First-principles data

orthorhombic LiAg₃Pd₂H₄ (Amm2, #38) was studied in r²SCAN (remark: doubtful), where its average distance from Li to the nearest atom equals 2.118 Å.